Task: estimate the r2SCAN meta-GGA result for an O atom (bonded to 2 In and 2 Zn; 3.28 Å from the defect) at interstitial H (charge +1; as a hydroxyl; nearest metals In at 2.6 Å, In at 2.8 Å, Ga at 2.8 Å, In at 2.9 Å and Ga at 3.1 Å) in a-In–Ga–Zn–O with cation ratio In:Ga:Zn = 2:1:1 (remark: such values missed their lab check; a learned potential made the glass).
Answer: ¹⁷O quadrupole coupling constant (C_Q) -2.35 MHz and electric-field-gradient (EFG) asymmetry η 0.85

Task: estimate the HSE06 on r2SCAN geometries result for an O atom (bonded to 3 In; 2.96 Å from the defect) at an O vacancy (charge 0; the missing O was bonded to 3 In; nearest metals In at 1.7 Å, In at 2.0 Å, In at 2.1 Å, In at 3.7 Å and In at 3.7 Å) in indium gallium oxide (amorphous, 3 In per 1 Ga) (remark: such values missed their lab check; a learned potential made the glass; the structure isn't a minimum in HSE06; it may ionize in a larger cell).
Answer: ¹⁷O quadrupole coupling constant (C_Q) 5.86 MHz

Q: What does HSE06 on r2SCAN geometries give for an O atom (bonded to 2 In and 2 Ga; 3.90 Å from the defect) at an O vacancy (charge +2; the missing O was bonded to 1 In, 2 Ga and 1 Zn; nearest metals Ga at 2.1 Å, In at 2.2 Å, Ga at 2.3 Å, Zn at 2.4 Å and Ga at 3.6 Å) in a-InGaZnO4 model prepared by cooling at 270 K/ps (remark: such values missed their lab check; a learned potential made the glass)?
A: The ¹⁷O quadrupole coupling constant (C_Q) is 1.91 MHz.

Q: What does HSE06 on r2SCAN geometries give for an O atom (bonded to 1 In and 3 Zn at 1.93 to 2.12 Å) in a-In–Ga–Zn–O with cation ratio In:Ga:Zn = 1:3:6 (melt-quench model no. 3, without defects) (remark: such values missed their lab check; a learned potential made the glass)?
A: The ¹⁷O quadrupole coupling constant (C_Q) is 1.89 MHz.

Q: What does LAK on r2SCAN geometries give for an O atom (bonded to 3 Ga; 3.33 Å from the defect) at an O vacancy holding two H (charge 0; as two H on metals; the missing O was bonded to 1 In and 3 Ga; nearest metals Ga at 2.1 Å, Ga at 2.1 Å, In at 2.3 Å, Ga at 2.8 Å and In at 3.5 Å) in indium gallium oxide (amorphous, 1 In per 5 Ga) (remark: such values missed their lab check; a learned potential made the glass)?
A: The ¹⁷O quadrupole coupling constant (C_Q) is 5.19 MHz.

Q: What does HSE06 on r2SCAN geometries give for an O atom (bonded to 3 In and 1 Zn at 2.01 to 2.24 Å) in amorphous In-Ga-Zn oxide (In:Ga:Zn = 4:2:3) (defect-free, quenched sample 5) (remark: such values missed their lab check; a learned potential made the glass)?
A: The ¹⁷O quadrupole coupling constant (C_Q) is 2.06 MHz.

Task: estimate the HSE06 on r2SCAN geometries result for an O atom (bonded to 1 In, 1 Ga and 1 Zn; to 1 In, 1 Ga and 2 Zn without the defect; 3.50 Å from the defect) at interstitial H (charge -1; as a hydroxyl; nearest metals Zn at 2.5 Å, Ga at 2.9 Å, In at 2.9 Å, Ga at 2.9 Å and In at 3.0 Å) in a-In–Ga–Zn–O with cation ratio In:Ga:Zn = 3:1:2 (remark: such values missed their lab check; a learned potential made the glass; it may ionize in a larger cell; metals trap two of the electrons, and in HSE06 such forms are almost never as stable as charge +1).
Answer: ¹⁷O quadrupole coupling constant (C_Q) -3.23 MHz

Q: What does r2SCAN meta-GGA give for an O atom (neighbours Zn at 1.90 Å (which has 5 O), Zn at 1.96 Å (4 O), In at 2.11 Å (6 O), In at 2.33 Å (5 O); 2.55 Å from the defect) at an O vacancy holding two H (charge 0; as two H on metals; the missing O was bonded to 1 In, 2 Ga and 1 Zn; nearest metals Zn at 1.9 Å, Ga at 2.0 Å, In at 2.2 Å, Ga at 3.0 Å and Ga at 3.2 Å) in amorphous In-Ga-Zn oxide (In:Ga:Zn = 1:2:1) (remark: such values missed their lab check; a learned potential made the glass; includes a lasting rearrangement of the glass)?
A: The ¹⁷O quadrupole coupling constant (C_Q) is 1.95 MHz and the electric-field-gradient (EFG) asymmetry η is 0.74.